PBE+D3(BJ) run on NbMoS2Se2 [P3m1], cell parameters taken from MoReS2Se2 finished: near-Fermi-level density of states (DOS, window half-width ≈ 0.2 eV) = 0.483 states/eV per atom
r2SCAN run on AlGaBiInSb4 [Aem2] finished: cell parameter a = 9.081 angstrom, cell length b = 9.081 angstrom, unit cell dimension c = 13.26 angstrom, mass per unit volume = 5.513 g/cm3, mean NN distance = 2.755 angstrom, d_min(Ga–first shell) = 2.695 angstrom
LDA (VWN) run on HgS [P63/mmc] (remark: doubtful: it includes the strain energy of another functional's geometry) finished: energy difference ΔE with respect to the P3221 phase = 182.9 meV/atom
LAK run on MnPd2Co2 [R3m] finished: near-Fermi-level density of states (DOS, window half-width ≈ 0.2 eV) = 0.569 states/eV per atom, spin polarization ratio near the Fermi energy = -56.34 %, maximum spin magnetic moment on a single atom = 3.766 μ_B